When rhombohedral ordered Sc0.5In0.5N (space group R-3m) (at 9 gigapascals) is calculated with DD-RSH-CAM, the calculated bandgap energy is 3.36 eV. When GeSe (space group I4/m) is calculated with r2SCAN+rVV10, the lowest ω_opt(Γ) (< 0 if imaginary) is 29.91 cm-1.